Computed values

r2SCAN meta-GGA run on CuGeAsTe in #29 finished: density = 5.79 g/cm³, energy above competing phases = 26 meV/atom, cohesive energy = 3.30 eV/atom, states at Fermi level = 0.02 per eV per atom
r2SCAN meta-GGA run on Hg3Pr7 in #186 finished: bulk modulus = 42 GPa
r²SCAN, harmonic run on La4O4S3 in #38 finished: lowest optical phonon at Γ (negative if imaginary) by r2SCAN = 71 cm⁻¹, highest phonon at Γ without the LO shift by r2SCAN = 497 cm⁻¹, lowest phonon among the waves that double the cell (negative if imaginary) by r2SCAN = 32 cm⁻¹, most imaginary phonon (negative, or 0 if there is none) by r2SCAN = 0 cm⁻¹, top of the phonon spectrum by r2SCAN = 539 cm⁻¹, mean phonon frequency by r2SCAN = 238 cm⁻¹
r2SCAN meta-GGA run on ordered In0.75Ga0.25N in #8 finished: lattice thermal conductivity along a at 300 K by the Boltzmann equation in r2SCAN = 53.96 W/(m K), lattice thermal conductivity along b at 300 K by the Boltzmann equation in r2SCAN = 63.10 W/(m K), lattice thermal conductivity along c at 300 K by the Boltzmann equation in r2SCAN = 56.22 W/(m K), free path beyond which half of the heat is carried at 300 K by the Boltzmann equation in r2SCAN = 239.1 nm, mean lattice thermal conductivity with one isotope of each element at 300 K by the Boltzmann equation in r2SCAN = 58.29 W/(m K), share of the heat-carrying phonons' scattering that is by four-phonon collisions at 300 K by the Boltzmann equation in r2SCAN = 6.0 %
r²SCAN with the gap of HSE06, with independent particles run on ilmenite-type ZnTiO3 in R-3 finished: highest principal long-wave refractive index = 2.24, energy of the single oscillator that stands for its dispersion = 8.1 eV
r²SCAN+U run on CuBa2TeO6 in #139 finished: density = 6.85 g/cm³, energy above competing phases = 7 meV/atom
r2SCAN meta-GGA run on AuCdO2(-111) in #2 finished: surface energy = 0.71 J/m²
r²SCAN+rVV10 run on ZnCdMg2S4 in #31 finished: density = 3.31 g/cm³, energy above competing phases = 31 meV/atom, cohesive energy = 3.62 eV/atom
r2SCAN meta-GGA run on Cu3In2GaSe6 in C2 finished: bulk modulus = 64 GPa
r2SCAN meta-GGA run on CaZnGe2 in P-3m1 finished: energy of formation = -0.37 eV per atom
derived from AMSET without the carriers' screening of phonons (r²SCAN's bands fitted to HSE06's, with spin-orbit coupling), and from the phonons' Boltzmann equation (r²SCAN+rVV10) run on Sn2Sr5P6 in #55 finished: peak figure of merit with holes at 600 K for the lattice scaled from 300 K = 0.288
Boltzmann equation in r²SCAN+rVV10, with Cd's mass set to 65.4 run on ordered CdTe0.25Se0.75 in #160, temperature: 300, mass of: Cd, mass: 65.4 finished: mean lattice thermal conductivity at 300 K by the Boltzmann equation in r2SCAN, with one element's mass changed = 4.00 W/(m K), lattice thermal conductivity in its best direction at 300 K by the Boltzmann equation in r2SCAN, with one element's mass changed = 4.24 W/(m K), lattice thermal conductivity in its worst direction at 300 K by the Boltzmann equation in r2SCAN, with one element's mass changed = 3.52 W/(m K), ratio of the best direction's lattice thermal conductivity to the worst's at 300 K by the Boltzmann equation in r2SCAN, with one element's mass changed = 1.20, mean lattice thermal conductivity with one isotope of each element at 300 K by the Boltzmann equation in r2SCAN, with one element's mass changed = 4.06 W/(m K), mean width of the phonons, as a share of their frequency, at 300 K by the Boltzmann equation in r2SCAN, with one element's mass changed = 2.30 %